Simulation summary

r²SCAN predicts that a Ta5Ru(110) slab (C2/m) (film thickness 9.2 Å) has a work function of 3.78 eV.
PBEsol predicts that the (100) surface of MgMnP (P4/nmm) (9.3 Å film) has a work function of 4.06 eV.
HSE06 gives the (001) surface of LaCo4B4 (P42/n) (7.5 Å film) a work function of 3.60 eV.
r²SCAN gives the (001) surface of Ti2VPd8 (C2/m) (11.9 Å film) a work function of 3.98 eV.
HSE06 gives a HfAgCuIn(110) slab (F-43m) (film thickness 13.8 Å) (remark: doubtful: the cells may differ in a second way, such as a distortion that only some of them made, so their differences needn't come from the stated change) a work function of 4.24 eV.
rev-vdW-DF2 predicts that the (100) surface of Zr2AuGe2 (P4/mbm) (13.6 Å film) has a work function of 3.78 eV.
vdW-DF3-opt2 predicts that a PtPd2Ag6(100) slab (C2/m) (film thickness 16.9 Å) has a work function of 4.72 eV.
HSE06 gives a Pt3Sn2(110) slab (Pnma) (film thickness 8.9 Å) a work function of 4.70 eV.
r²SCAN gives a Sr2Pd(100) slab (I4/mcm) (film thickness 11.1 Å) a work function of 2.36 eV.
GAM gives a WRuNi2(100) slab (I-4m2) (film thickness 7.4 Å) a work function of 4.50 eV.
r²SCAN gives a HfZrVN3(010) slab (Imm2) (film thickness 8.9 Å) a work function of 2.11 eV.
PBEsol gives a Fr2Pd3Te4(110) slab (Fmmm) (film thickness 8.9 Å) a work function of 3.51 eV.
HSE06 predicts that a Ti3RuPd4(110) slab (P4/mmm) (film thickness 6.7 Å) has a work function of 4.40 eV.
LDA predicts that a ZrTi2In5(100) slab (I4/mmm) (film thickness 8.5 Å) has a work function of 4.42 eV.
PBEsol predicts that a Ca3Zn4(010) slab (Immm) (film thickness 8.8 Å) has a work function of 3.15 eV.
r2SCAN+SOC gives the (10-10) surface of MgRuAs (P-62m) (11.6 Å film) a work function of 4.20 eV.